Compound	System	Method	Remark	Result
amorphous Ga-Zn mixed oxide with a molar Ga-to-Zn ratio of 5:1	Ga atom (bonded to 4 O; 3.87 Å from the defect) at an O vacancy (charge 0; the missing O was bonded to 3 Ga; nearest metals Ga at 1.5 Å, Ga at 1.6 Å, Ga at 2.8 Å, Ga at 3.1 Å and Ga at 3.7 Å)	r²SCAN	such values missed their lab check; a learned potential made the glass	quadrupole coupling C_Q of ⁷¹Ga -34.2 MHz; field-gradient asymmetry η 0.28
amorphous In-Ga mixed oxide with a molar In-to-Ga ratio of 1:2	Ga atom (bonded to 4 O; 3.16 Å from the defect) at an O vacancy (charge +2; the missing O was bonded to 1 In and 3 Ga; nearest metals Ga at 1.8 Å, Ga at 2.3 Å, In at 2.8 Å, Ga at 3.2 Å and Ga at 3.5 Å)	LAK on r2SCAN geometries	such values missed their lab check; a learned potential made the glass	quadrupole coupling C_Q of ⁷¹Ga 21.8 MHz
non-crystalline Ga2O3	Ga atom (bonded to 5 O; 3.50 Å from the defect) at an O vacancy holding two H (charge +2; as one H on metal and a hydroxyl; the missing O was bonded to 3 Ga; nearest metals Ga at 1.7 Å, Ga at 2.1 Å, Ga at 2.9 Å, Ga at 3.3 Å and Ga at 3.4 Å)	LAK on r2SCAN geometries	such values missed their lab check; a learned potential made the glass	quadrupole coupling C_Q of ⁷¹Ga 8.6 MHz
amorphous In-Ga mixed oxide with a molar In-to-Ga ratio of 1:5	Ga atom (neighbours O at 1.82, 1.84 and 1.88 Å; H at 1.59 Å; nearest metal Ga at 2.87 Å; 1.59 Å from the defect) at an O vacancy holding two H (charge +2; as one H on metal and a hydroxyl; the missing O was bonded to 3 Ga; nearest metals Ga at 1.8 Å, Ga at 2.1 Å, Ga at 2.1 Å, Ga at 3.1 Å and Ga at 3.6 Å)	r²SCAN	such values missed their lab check; a learned potential made the glass	quadrupole coupling C_Q of ⁷¹Ga 17.6 MHz; field-gradient asymmetry η 0.59